Computed values

| Formula | Space group | System | Method | Result |
|---|---|---|---|---|
| L12 NbCo3 | Pm-3m | at 7.5 GPa | DFT-PBEsol | average DOS within approximately ±0.2 eV of the Fermi level 0.890 states/eV per atom; Fermi-surface average of vF 2.827 10⁵ m/s; GH 162.1 GPa; Young's modulus (Voigt–Reuss–Hill average) 412.1 GPa; elastic tensor component C11 456.1 GPa; elastic tensor component C12 221.6 GPa |
| HfNbAlC | P-6m2 | - | DFT-PBE | calculated density 8.291 g cm⁻³; average nearest-neighbor distance ⟨dNN⟩ 2.400 angstrom |
| monoclinic PdCrO2 | C2/m | -1.5% isotropic strain within the (001) plane | DFT-PBE | magnetic moment per atom 0.00 μ_B/atom |
| monoclinic Ag2PbO2 | C2/c | - | DFT-PBE | electron band mass 0.58 m₀ |
| rhombohedral CsMgCl3 | R-3m | - | SevenNet-0 (machine-learned potential) | formation enthalpy -2.03 eV atom⁻¹ |
| orthorhombic TiW2 | Fmmm | - | rev-vdW-DF2 | average volume per atom 15.9 Å3/atom |
| trigonal ZrSn4S10 | P-3m1 | -1.6% isotropic strain within the (0001) plane | HSE06@PBE | theoretical Eg 1.81 eV |
| 4H diamond (C) | P63/mmc | +0.8% uniaxial strain along [0001] | DFT-PBEsol | strain energy Es 1.348 meV atom⁻¹; σ_uniaxial (tensile > 0) 9.933 GPa |